Computed values

amorphous Al2O3 with 7.2 OH per nm², reaction O-H* + MoO2Cl2 → O-MoO2Cl* + HCl at a full inhibitor layer of octylphosphonic acid (bound by OctPO3H2 → OctPO3H2*; 4.5 per nm²), 1.11 nm² cell, gas at 10 Pa | transition-state theory on HSE06-D3(BJ)//r2SCAN+rVV10 (remark: not checked against measurements; an unconfirmed saddle; one patch of a glass that a learned potential made; the reference layer relaxed to a lower form; the slab has a lower form; with estimated vibrations) | base-10 logarithm of the unimolecular rate constant from the adsorbed state in s⁻¹ at 400 °C: -5.3
bare Cu(111), reaction HfCp(NMe2)3 → Hf(C5H5)(NMe2)2* + NMe2* (HfCp(NMe2)3 = (cyclopentadienyl)tris(dimethylamido)hafnium) at a full inhibitor layer of butyltrihydroxysilane (bound by Si(nBu)(OH)3 → SiC4H11O3* + ½ H2; 5.4 per nm²), 1.48 nm² cell | optB88-vdW//r2SCAN+rVV10 (remark: not checked against measurements; a surface atom is drawn up, over an unknown barrier; from a constrained structure, not a true saddle; its electronic state is in doubt; the reference layer relaxed to a lower form) | apparent activation energy relative to the separated reactants: 2.57 eV | reaction barrier from the adsorbed state: 3.32 eV | inhibitor-induced shift in transition-state energy (inhibited minus uninhibited surface, each at its best site): 2.96 eV
clean TiN (100) facet, reaction Mo(CO)6 → Mo(CO)5* + CO* at a full inhibitor layer of butyltrihydroxysilane (bound by Si(nBu)(OH)3 → SiC4H11O3* + ½ H2; 5.6 per nm²), 1.78 nm² supercell, gas pressure 10 Pa | transition-state theory on rev-vdW-DF2//r2SCAN+rVV10 (remark: not checked against measurements; a structure isn't fully relaxed; a surface atom is drawn up, over an unknown barrier; from a constrained structure, not a true saddle; its electronic state is in doubt; the final products' energy is unknown; with estimated vibrations) | log10(net TOF / s⁻¹) at 150 °C, without competing reactions: -119.3 | log10(net TOF / s⁻¹) at 250 °C, without competing reactions: -96.9 | log10(net TOF / s⁻¹) at 350 °C, without competing reactions: -81.6
Mo (110), bare, reaction MoO2Cl2 → MoO2Cl* + Cl* at a full inhibitor layer of (dimethylamino)dimethyl(octyl)silane (bound by SiMe2(nOct)(NMe2) → SiC12H28N* + ½ H2; 2.6 per nm²), 1.54 nm² supercell, gas pressure 10 Pa | transition-state theory on optB88-vdW//r2SCAN+rVV10 (remark: not checked against measurements; from a constrained structure, not a true saddle; the adsorbed precursor is ionized, so this holds only at about one per cell; the inhibitors move aside, over an unknown barrier; the top may be a constrained point on the way into the layer; with estimated vibrations) | base-10 logarithm of the unimolecular rate constant from the adsorbed state in s⁻¹ at 400 °C: -3.4
clean C54-TiSi2(001), reaction C5H4N* + H2 → pyridine + H* at a full inhibitor layer of pyridine (bound by pyridine → C5H4N* + H*; 3.8 per nm²), supercell area of 1.57 nm² | RPBE//r2SCAN+rVV10 (remark: r2SCAN+rVV10 missed its lab check on layers' densities and losses; a higher saddle may lie on the way; other bonds change too; the slab has a lower form) | reaction barrier from the adsorbed state: 1.53 eV | apparent activation energy relative to the separated reactants: 1.59 eV
a-Si3N4 with 4.3 NH2/nm² and 4.3 NH/nm², reaction N-H* + HfCp(NMe2)3 → N-Hf(C5H5)(NMe2)2* + HNMe2 (HfCp(NMe2)3 = (cyclopentadienyl)tris(dimethylamido)hafnium), supercell area of 1.16 nm² | optB88-vdW//r2SCAN+rVV10 (remark: r2SCAN+rVV10 missed its lab check on barriers; its edge-sharing tetrahedra may be unusually reactive; one patch of a glass that a learned potential made; the slab has a lower form) | apparent activation energy relative to the separated reactants: -0.61 eV
bare W(110), reaction HfCp(NMe2)3 → C11H22HfN3* + H* (by C-H scission; HfCp(NMe2)3 = (cyclopentadienyl)tris(dimethylamido)hafnium) at a full inhibitor layer of 1-octanethiol (bound by OctSH → C8H17S* + ½ H2; 6.1 per nm²), 1.48 nm² cell, gas at 10 Pa | transition-state theory on optB88-vdW//r2SCAN+rVV10 (remark: not checked against measurements; from a constrained structure, not a true saddle; the inhibitors move aside, over an unknown barrier; with estimated vibrations) | base-10 logarithm of the unimolecular rate constant from the adsorbed state in s⁻¹ at 250 °C: -128.7
Si0.5Ge0.5(100)-2×1 surface with one hydrogen atom bonded to each end of every dimer, reaction GeCl4 → GeCl3* + Cl*, supercell area of 1.22 nm² | rev-vdW-DF2//r2SCAN+rVV10 (remark: not checked against measurements; one random arrangement of the alloy; other bonds change too) | ΔE_r for forming the adsorbed products from the non-interacting reactants: -0.70 eV
wurtzite CoO(0001) with 5.7 bridging OH per nm² (a model of cobalt's native oxide), dicarbonyl(cyclopentadienyl)(ethyl)ruthenium adsorbed, 1.40 nm² cell, gas at 10 Pa | transition-state theory on rev-vdW-DF2//r2SCAN+rVV10 (remark: not checked against measurements; this method nearly closes the oxide's gap) | log10(equilibrium coverage) of the molecularly adsorbed species at 250 °C, as a fraction of sites and with reactions neglected: -9.4
Ru (0001), bare, reaction Ru(acac)2(CO)2 → Ru(acac)2(CO)* + CO* (Ru(acac)2(CO)2 = bis(acetylacetonato)dicarbonylruthenium) at a full inhibitor layer of butanethiol (bound by BuSH → C4H9S* + ½ H2; 5.7 per nm²), less one molecule per cell,, supercell area of 1.57 nm² | optB88-vdW//r2SCAN+rVV10 (remark: not checked against measurements; a product has no bond to the surface, and might desorb; other bonds change too; the inhibitors move aside, over an unknown barrier) | ΔE_r for forming the adsorbed products from the non-interacting reactants: 1.62 eV
Pt (111), bare, H2O adsorbed on a full inhibitor layer of butanal (bound by butanal → C4H7O* + ½ H2; 5.4 per nm²), 1.67 nm² supercell, gas pressure 10 Pa | transition-state theory on r2SCAN+rVV10 (remark: this method missed its lab check on layers' densities and losses) | log10(equilibrium coverage) of the molecularly adsorbed species at 250 °C, as a fraction of sites and with reactions neglected: -10.0
hydroxylated monoclinic HfO2(-111), with 2.3 terminal OH and 2.3 bridging OH per nm², reaction Hf(NMe2)4 → Hf(NMe2)3* + NMe2* (Hf(NMe2)4 = tetrakis(dimethylamido)hafnium) at a full inhibitor layer of aniline (bound by aniline + OH* → C6H6N* + H2O; 4.6 per nm²), less one molecule per cell,, 1.31 nm² cell, gas at 10 Pa | transition-state theory on rev-vdW-DF2//r2SCAN+rVV10 (remark: not checked against measurements; from a constrained structure, not a true saddle; with estimated vibrations) | base-10 logarithm of the unimolecular rate constant from the adsorbed state in s⁻¹ at 250 °C: -36.0
hydroxylated α-cristobalite SiO2(101) (4.9 single silanols/nm²), MoCl5 adsorbed on a full inhibitor layer of (dimethylamino)trimethylsilane (bound by SiMe3(NMe2) + H* → SiC3H9* + C2H7N; 2.5 per nm²), less one molecule per cell,, supercell area of 1.63 nm² | r2SCAN+rVV10 (remark: not checked against measurements) | molecular adsorption energy (negative if bound): -0.77 eV
Cl/Si(100)-(2×1) at one Cl per dimer atom, reaction Hf(NEtMe)4 → Hf(NEtMe)3* + NEtMe* (opening one of the surface's Si-Si bonds; Hf(NEtMe)4 = tetrakis(ethylmethylamido)hafnium), supercell area of 1.18 nm² | r2SCAN+rVV10 (remark: crowded by its periodic images) | d_TS(Hf–Si) of the bond formed in the reaction: 3.28 Å | d_TS(N–Si) of the bond formed in the reaction: 1.78 Å | d_TS(Hf–N) of the bond cleaved in the reaction: 2.89 Å | transition-state distance of the cleaved Si-Si bond: 3.52 Å | lower bound on the imaginary frequency along the reaction coordinate at the transition state: 48 cm⁻¹
Co (0001), bare, reaction [C2H5O]* + MoCl5 → Cl* + [C2H5O]MoCl4* at a full inhibitor layer of ethanol (bound by EtOH → C2H5O* + ½ H2; 5.4 per nm²), 1.47 nm² supercell, gas pressure 10 Pa | transition-state theory on r2SCAN+rVV10 (remark: not checked against measurements; from a constrained structure, not a true saddle; the adsorbed precursor is ionized, so this holds only at about one per cell; the rate leaves out the wait in a deeper state, so may be far too fast; the top may be a constrained point on the way into the layer; with estimated vibrations) | lg(A/s⁻¹) for the forward reaction of the adsorbed reactant, T = 400 °C: 12.2 | base-10 logarithm of the unimolecular rate constant from the adsorbed state in s⁻¹ at 400 °C: 8.8
disordered RuO2 adlayer on Ru(0001) with surface OH coverage of 3.8 per nm² (model of native RuOx on Ru), reaction O-H* + Ru(tmm)(CO)3 → O-Ru(CO)3(tmm·H)* (Ru(tmm)(CO)3 = tricarbonyl(trimethylenemethane)ruthenium) at a full inhibitor layer of (dimethylamino)trimethylsilane (bound by SiMe3(NMe2) + H* → SiC3H9* + C2H7N; 2.5 per nm²), 1.57 nm² supercell, gas pressure 10 Pa | transition-state theory on optB88-vdW//r2SCAN+rVV10 (remark: not checked against measurements; a surface atom is drawn up, over an unknown barrier; from a constrained structure, not a true saddle; its electronic state is in doubt; one patch of a glass that a learned potential made; the product can fall back, so it assumes a further step that takes 1 s; the true top may be higher; with estimated vibrations) | log10(net TOF / s⁻¹) at 150 °C, without competing reactions: -22.1
hydroxylated monoclinic ZrO2(-111), with 4.5 bridging OH per nm², reaction C2H5O* + H2O → EtOH + OH* at a full inhibitor layer of ethanol (bound by EtOH + OH* → C2H5O* + H2O; 4.5 per nm²), 1.33 nm² cell, gas at 10 Pa | transition-state theory on HSE06-D3(BJ)//r2SCAN+rVV10 (remark: r2SCAN+rVV10 missed its lab check on layers' densities and losses; other bonds change too) | Arrhenius activation energy for desorption of the gaseous product at 250 °C: 0.67 eV | log10 of the desorption rate constant of the gaseous product in s⁻¹ at 250 °C: 11.5
Cu2O(100) with bridging OH at an areal density of 5.6/nm², standing in for copper's native oxide, reaction O-H* + HfCl4 → O-HfCl3* + HCl at a full inhibitor layer of bis(dimethylamino)dimethylsilane (bound by SiMe2(NMe2)2 + H* → SiC4H12N* + C2H7N; 1.4 per nm²), less one molecule per cell,, supercell area of 1.43 nm² | r2SCAN+rVV10 (remark: not checked against measurements; from a constrained structure, not a true saddle; the true top may be higher) | apparent activation energy relative to the separated reactants: -1.25 eV | reaction barrier from the adsorbed state: 0.66 eV | inhibitor-induced shift in transition-state energy (inhibited minus uninhibited surface, each at its best site): -0.33 eV
amorphous MoO3 with 4.1 × 10¹⁴ OH/cm² (model of Mo native oxide), reaction [C2H5O]* + MoO2Cl2 → Cl* + [C2H5O]MoO2Cl at a full inhibitor layer of ethanol (bound by EtOH + OH* → C2H5O* + H2O; 3.4 per nm²), less one molecule per cell,, supercell area of 1.46 nm² | r2SCAN+rVV10 (remark: not checked against measurements; one patch of a glass that a learned potential made) | ΔE_rxn (separated reactants → separated products): 0.25 eV
Ge(100)-(2×1), with one H on each dimer atom, reaction MoF6 → MoF5* + F*, 1.28 nm² cell | r2SCAN+rVV10 (remark: this method missed its lab check on barriers; a structure isn't fully relaxed; its electronic state is in doubt) | apparent activation energy relative to the separated reactants: 1.00 eV
amorphous Ta2O5 with 4.7 OH per nm² after the reaction O-H* + Mo(PhEt)2 → O-Mo(PhEt)(PhEt·H)*, reaction Mo(PhEt)(PhEt·H)* + H2 → MoH(PhEt)(PhEt·H)* + H* (with that H on an atom that held the fragment), 1.27 nm² supercell, gas pressure 10 Pa | transition-state theory on r2SCAN+rVV10 (remark: not checked against measurements; a higher saddle may lie on the way; a lower path may exist; includes a rearrangement of the surface; one patch of a glass that a learned potential made; the adsorbed and transition states count from slightly different forms of the surface; the precursor's own reaction is doubtful; the product can fall back, so it assumes a further step that takes 1 s; the reference surface isn't in its lowest form; the slab has a lower form; the surface rearranged as it relaxed; with estimated vibrations) | log10(net TOF / s⁻¹) at 150 °C, without competing reactions: -20.7 | log10(net TOF / s⁻¹) at 250 °C, without competing reactions: -18.4 | log10(net TOF / s⁻¹) at 350 °C, without competing reactions: -16.9 | log10(net TOF / s⁻¹) at 450 °C, without competing reactions: -15.8
bare TiN(100) substrate compared with an amorphous Si3N4 substrate exposing 4.3 NH2 and 4.3 NH sites per nm², initial uptake of dicarbonyl(cyclopentadienyl)(ethyl)ruthenium with no inhibitor, precursor partial pressure 10 Pa | transition-state theory on optB88-vdW//r2SCAN+rVV10 (no better than guessing on published processes) (remark: r2SCAN+rVV10 missed its lab check on sticking probabilities; first steps on ideal surfaces, not a film's selectivity; one patch of a glass that a learned potential made; the limits are for a further step that takes 1 s or no time; the slab has a lower form; this approach missed its lab check on selectivity; uptake on TiN(100) may be too high) | lower limit of log10 of the uptake rate on TiN(100) over that on Si3N4 at 150 °C: 9.4 | lower limit of log10 of the uptake rate on TiN(100) over that on Si3N4 at 250 °C: 7.9 | lower limit of log10 of the uptake rate on TiN(100) over that on Si3N4 at 350 °C: 6.9 | upper limit of the base-10 logarithm of the uptake rate on TiN(100) relative to Si3N4 at 150 °C: 10.5 | upper limit of the base-10 logarithm of the uptake rate on TiN(100) relative to Si3N4 at 250 °C: 9.7 | upper limit of the base-10 logarithm of the uptake rate on TiN(100) relative to Si3N4 at 350 °C: 8.2
Ir (111), bare, reaction MoO2Cl2 → MoO2Cl* + Cl* at a full inhibitor layer of (dimethylamino)trimethylsilane (bound by SiMe3(NMe2) → SiC5H14N* + ½ H2; 1.9 per nm²), less one molecule per cell,, 1.59 nm² supercell, gas pressure 10 Pa | transition-state theory on rev-vdW-DF2//r2SCAN+rVV10 (remark: not checked against measurements; with estimated vibrations) | Arrhenius activation energy of the surface reaction starting from the adsorbed state at 400 °C: 0.05 eV | base-10 logarithm of the unimolecular rate constant from the adsorbed state in s⁻¹ at 400 °C: 12.8 | common logarithm of the rate coefficient for the reverse process (per second) at 400 °C: 11.7 | log10 of the one-way (forward) rate per site in s⁻¹ at 400 °C, with no reverse reaction: 4.2